Simulation summary

DFT-r2SCAN gives PbRhTeO6 (P-31c) a bulk over shear modulus of 2.11, a longitudinal sound speed of 4.72 km/s, a transverse sound speed of 2.55 km/s, a mean sound speed of 2.84 km/s, a Debye temperature of 350 K and a minimum lattice thermal conductivity of 0.94 W/(m K).